{"compound": "corundum-type Ga2O3", "system": "B incorporated on the Ga sublattice (BGa), charge q = 0, with off-site relaxation of B", "method": "PBEsol (partly with r2SCAN force constants) + T-matrix", "remark": "not checked against measurements; the change in the bonds probably reaches beyond the atoms calculated", "lowest phonon scattering resonance frequency (sharp or broad) from phase-shift analysis [THz]": 3.2}
{"compound": "α-Al2O3", "space_group": "No. 167", "system": "Y incorporated on the Al sublattice (YAl), uncharged", "method": "r2SCAN + T-matrix", "remark": "not checked against measurements", "lowest phonon scattering resonance frequency (sharp or broad) from phase-shift analysis [THz]": 3.8}
{"compound": "ZnInGaO4", "space_group": "No. 160", "system": "Hf incorporated on the In sublattice (HfIn), ordered approximant, net defect charge +1 e", "method": "HSE06 (partly with r2SCAN force constants) + T-matrix", "remark": "not checked against measurements; the defect's scattering is probably a little low; a charged defect's resonance can depend on the cell's size; the real, disordered material conducts heat much less well", "lowest phonon scattering resonance frequency (sharp or broad) from phase-shift analysis [THz]": 1.5}
{"compound": "3C-SiC", "space_group": "F-43m", "system": "Li on Si's site, neutral, 3 unpaired electrons", "method": "r2SCAN + T-matrix", "remark": "not checked against measurements; leaves out scattering by the defect's spin or reorientation; the change in the bonds probably reaches beyond the atoms calculated", "lowest phonon scattering resonance frequency (sharp or broad) from phase-shift analysis [THz]": 7.0}
{"compound": "zinc-blende BP", "space_group": "No. 216", "system": "W interstitial (W_i), uncharged", "method": "r2SCAN + T-matrix", "remark": "not checked against measurements; rough, as a distortion around the defect is nearly unstable; its structure depends on the supercell's size", "lowest phonon scattering resonance frequency (sharp or broad) from phase-shift analysis [THz]": 2.5}
{"compound": "BN", "space_group": "F-43m", "system": "In on B's site, neutral", "method": "HSE06 (partly with r2SCAN force constants) + T-matrix", "remark": "not checked against measurements; from a small supercell, whose images affect the defect strongly", "lowest phonon scattering resonance frequency (sharp or broad) from phase-shift analysis [THz]": 5.4}
{"compound": "wurtzite GaN", "system": "Fe interstitial (Fe_i), q = +2, spin state 2S = 4", "method": "r2SCAN + T-matrix", "remark": "not checked against measurements; the defect's scattering is probably a little low; a charged defect's resonance can depend on the cell's size; leaves out scattering by the defect's spin or reorientation", "lowest phonon scattering resonance frequency (sharp or broad) from phase-shift analysis [THz]": 2.9}
{"compound": "ZB InP", "system": "Sr incorporated on the In sublattice (SrIn), charge state -1", "method": "r2SCAN + T-matrix", "remark": "not checked against measurements; the defect's scattering is probably a little low; a charged defect's resonance can depend on the cell's size", "lowest phonon scattering resonance frequency (sharp or broad) from phase-shift analysis [THz]": 1.3}
{"compound": "zincite (ZnO)", "system": "Sc incorporated on the Zn sublattice (ScZn), charge state +1", "method": "PBEsol (partly with r2SCAN force constants) + T-matrix", "remark": "not checked against measurements; the defect's scattering is probably a little low; a charged defect's resonance can depend on the cell's size", "lowest phonon scattering resonance frequency (sharp or broad) from phase-shift analysis [THz]": 2.7}
{"compound": "diamond-cubic Ge", "system": "Li at a substitutional site (LiGe), q = -3, off-site relaxation to a geometry resembling Li_i + neighboring vacancy", "method": "r2SCAN + T-matrix", "remark": "not checked against measurements; rough, as its electronic state depends on the k-points; rough, as an atom is too loosely held to be harmonic; sensitive to a small gap between the defect's levels", "lowest phonon scattering resonance frequency (sharp or broad) from phase-shift analysis [THz]": 1.6}